According to r2SCAN+rVV10, the orthorhombic LaRh(010)/cubic KMgF3(100) interface (remark: this method failed a lab check: work of separation) has a work of interfacial separation of 1.31 J/m2.

According to r2SCAN+rVV10, P-3m1 Nd2O2Se(01-11) on Amm2 BaTiO3(100) has a work of interfacial separation of 1.62 J/m2, a shortest nearest-neighbour distance across the interface of 1.96 angstrom and an interface dipole potential of -0.559 eV.

At the r2SCAN+rVV10 level, the monoclinic SrBi2O4(100)/cubic CdSe(110) interface shows a work of interfacial separation of 0.393 J/m2, a shortest nearest-neighbour distance across the interface of 2.39 angstrom and an interface dipole potential of -1.78 eV.

According to r2SCAN+rVV10, Cu(111) in contact with Mo2N(100) has a work of separation (WoS) of 3.07 J/m2, a work of adhesion W_ad (at most 2γ_metal) of 3.07 J/m2, a contact angle (CA) of 48.8 ° and an interlayer distance at the interface of 2.31 angstrom.

At the r2SCAN+rVV10 level, the X1-La2SiO5(10-1)/cubic BaSnO3(110) interface shows a work of interfacial separation of 1.82 J/m2, a shortest nearest-neighbour distance across the interface of 2.03 angstrom and an interface dipole potential of -0.313 eV.

According to r2SCAN+rVV10, the tetragonal Sn(101)/orthorhombic PtSi(011) interface has a work of interfacial separation of 1.53 J/m2, a shortest nearest-neighbour distance across the interface of 2.66 angstrom and a Φ(Sn) − Φ(PtSi) of -0.946 eV.

At the r2SCAN+rVV10 level, the enargite-type Cu3PSe4(010)/rhombohedral Ca2PI(0001) interface shows a work of interfacial separation of 0.188 J/m2, a shortest nearest-neighbour distance across the interface of 3.38 angstrom and an interface dipole potential of 0.289 eV.

At the r2SCAN+rVV10 level, the hexagonal Cd(0001)/C-type Lu2O3(110) interface (remark: this method failed a lab check: work of separation) shows a work of interfacial separation of 0.821 J/m2.

According to r2SCAN+rVV10, the trigonal Sc2C(0001)/fcc Cu(111) interface has a work of interfacial separation of 3.31 J/m2, a shortest nearest-neighbour distance across the interface of 2.58 angstrom and a Φ(Sc2C) − Φ(Cu) of -0.759 eV.

According to r2SCAN+rVV10, I41/a CaZnF4(001) on Pa-3 SrN2O6(100) has a work of interfacial separation of 0.664 J/m2, a shortest nearest-neighbour distance across the interface of 2.22 angstrom and an interface dipole potential of -0.966 eV.

According to r2SCAN+rVV10, Ni(001) on N-ended TaN(11−21) (ε-TaN structure) has a work of separation (WoS) of 3.41 J/m2, a work of adhesion W_ad (at most 2γ_metal) of 3.41 J/m2, a contact angle (CA) of 80.2 ° and an interlayer distance at the interface of 1.42 angstrom.

At the r2SCAN+rVV10 level, the P-AuBr(001)/cubic Si(110) interface, fit 2 shows a work of interfacial separation of 0.378 J/m2, a shortest nearest-neighbour distance across the interface of 2.27 angstrom and an interface dipole potential of 0.357 eV.

At the r2SCAN+rVV10 level, Sn(100) in contact with polar orthorhombic hafnia-structured ZrO2(110) (remark: this method failed a lab check: a work of adhesion's change between two substrates) shows a work of separation (WoS) of 0.800 J/m2, a work of adhesion W_ad (at most 2γ_metal) of 0.801 J/m2 and a contact angle (CA) of 69.6 °.

According to r2SCAN+rVV10, P63/mmc La(0001) on Cc Cu2SiSe3(010) (remark: this method failed a lab check: work of separation) has a work of interfacial separation of 2.55 J/m2.

At the r2SCAN+rVV10 level, the orthorhombic Ag3PS4(010)/enargite-type Cu3PSe4(010) interface shows a work of interfacial separation of 0.718 J/m2, a shortest nearest-neighbour distance across the interface of 2.27 angstrom and an interface dipole potential of 0.0480 eV.

According to r2SCAN+rVV10, RuAl(110) on LaScO3(100) (orthorhombic perovskite structure) (remark: this method failed a lab check: a work of adhesion's change between two substrates) has a work of separation (WoS) of 1.44 J/m2, a work of adhesion W_ad (at most 2γ_metal) of 1.44 J/m2 and a contact angle (CA) of 118 °.

According to r2SCAN+rVV10, Cmcm YGe3(010) on F-43m GaAs(100), fit 2 (remark: this method failed a lab check: work of separation) has a work of interfacial separation of 1.95 J/m2.

At the r2SCAN+rVV10 level, the orthorhombic antiperovskite Ca3AsN(100)/tetragonal SnO2(100) interface, fit 3 shows a work of interfacial separation of 1.30 J/m2, a shortest nearest-neighbour distance across the interface of 2.37 angstrom and an interface dipole potential of -3.65 eV.

At the r2SCAN+rVV10 level, the tetragonal Sn(101)/hexagonal NbB2(10-11) interface, fit 2 shows a work of interfacial separation of 1.67 J/m2, a shortest nearest-neighbour distance across the interface of 2.40 angstrom and a Φ(Sn) − Φ(NbB2) of -0.273 eV.

At the r2SCAN+rVV10 level, the TiSi2(010) [Cmcm]/orthorhombic Mg2SiO4(100) interface (remark: this method failed a lab check: work of separation) shows a work of interfacial separation of 1.04 J/m2.

According to r2SCAN+rVV10, NiAl(110) in contact with baddeleyite-structured HfO2(001) (remark: this method failed a lab check: a work of adhesion's change between two substrates) has a work of separation (WoS) of 1.29 J/m2, a work of adhesion W_ad (at most 2γ_metal) of 1.29 J/m2 and a contact angle (CA) of 111 °.

At the r2SCAN+rVV10 level, the CaFe2O4-type SrY2O4(101)/cubic AlP(110) interface shows a work of interfacial separation of 1.15 J/m2, a shortest nearest-neighbour distance across the interface of 1.75 angstrom and an interface dipole potential of -1.40 eV.

At the r2SCAN+rVV10 level, Fm-3m Ir(111) on Pm-3m NiAl(111) shows a work of interfacial separation of 4.18 J/m2, a shortest nearest-neighbour distance across the interface of 2.35 angstrom and a Φ(Ir) − Φ(NiAl) of 1.21 eV.

According to r2SCAN+rVV10, Au(001) in contact with BaO-terminated BaZrO3(001) (remark: this method failed a lab check: a work of adhesion's change between two substrates) has a work of separation (WoS) of 0.900 J/m2, a work of adhesion W_ad (at most 2γ_metal) of 0.902 J/m2 and a contact angle (CA) of 111 °.